First-principles data

At the rVV10 level, W3Se2Te4 [P-6m2, #187] (-1.6% uniaxial strain along [0001]) (remark: without LO-TO splitting) shows an ω_max(Γ) of 273 1/cm. At the LDA level, SnS [Cmc2_1, #36] (at 4 GPa) shows a calculated E_gap of 0.2 eV. Experiment gives SnS (α, herzenbergite) at ambient pressure a band gap of 1.1 eV (bulk). At the HSE06 level, TaPdZn2 [P4/mmm, #123] shows a calculated E_gap of 0.0 eV. At the HSE06 level, RaNiBr6 [R-3m, #166] shows an elastic stiffness constant C44 of 7.40 GPa, a Poisson's ratio (Hill) of 0.314, a vL (polycrystal) of 1.980 km/s, a S-wave velocity of the polycrystalline material of 1.032 km/s and a Debye temperature ΘD from the average sound velocity of 109.0 K. According to OFR2, Ru2C [Pnnm, #58] has a DOS within ~0.4 eV of EF of 0.937 states/eV per atom. According to PET-OMAD-S (machine-learned potential), Sn4S2SeTe [Cm, #8] has an atomic volume of 26 Å³/atom. According to LDA, CaPtWO6 [P312, #149] (on the lattice of SrPtWO6) (remark: without LO-TO splitting) has an ω_max(Γ) of 733 1/cm. According to PET-OMat-S+D3(BJ) (machine-learned potential), Cu2MnSiSe4 [I-42m, #121] has a lowest optical phonon frequency at Γ (imaginary shown as negative) of 51.55 1/cm.